Calculated properties

formula	space group	theory	remark	lowest optical phonon frequency at Γ (imaginary shown as negative) [cm⁻¹]
Ga4GeSb2Te	I-42m	MACE-MPA-0 (machine-learned potential)	-	56.12
Au2Ag3Cu2	Cmmm	PBEsol	-	35.89
tetragonal W-Ir-Al compound WIr5Al4	P4/mmm	PBEsol	-	60.63
monoclinic CoPSe	P2_1/c	PBEsol	-	130.2
rhombohedral Sc-Pd-Zn-In compound Sc2Pd4ZnIn	R-3m	PET-OMAD-S (machine-learned potential)	-	61.16
Ti2PtSi2	P4/mbm	PET-MAD-S 1.6 (machine-learned potential)	-	70.98
tetragonal Mg-La-Pd-Al compound MgLaPd2Al	P4/nmm	PBEsol	-	54.76
Cd5S3Te2	Imm2	PET-OMat-S (machine-learned potential)	-	30.67
MnAg3S4	I-42m	PBEsol	-	27.86
monoclinic InGa5TeSe5	Cm	rVV10	-	45.03
tetragonal RbCuFCl2	I4/mcm	PET-MAD-S 1.6 (machine-learned potential)	-	-34.71
monoclinic V-Mn-Pd compound V2MnPd6	C2/m	SevenNet-l3i5 (machine-learned potential)	-	53.39
orthorhombic HgZnSeTe	Pmn2_1	LDA	-	19.80
monoclinic Ag2HgSiSeTe3	Cm	PET-OMat-S (machine-learned potential)	-	19.72
monoclinic Mn-Fe-Ni compound MnFe5Ni6	C2/m	PET-OMat-S (machine-learned potential)	-	119.2
monoclinic Cs2NbBr2I4	C2/m	PBEsol	-	21.65
Ti4WCo3	P4/mmm	PBEsol	-	68.63
KTlS	P21/m	PBEsol	-	46.03
orthorhombic Sr-In compound SrIn5	Cmmm	MACE-MPA-0 (machine-learned potential)	-	31.71
PdRhSe3	R-3	PBEsol	-	100.4
rhombohedral Y-Pt-Zn-Al compound Y4PtZn2Al	R-3m	PBEsol	-	61.96
tetragonal Ta-Al compound TaAl6	I4/mmm	PBEsol	-	54.37
tetragonal titanium chromium nitride Ti4CrN5	I4/mmm	PBEsol	not the ground state	141.7
orthorhombic tantalum gallium carbide Ta4Ga2C	Pbam	MACE-MPA-0 (machine-learned potential)	-	61.93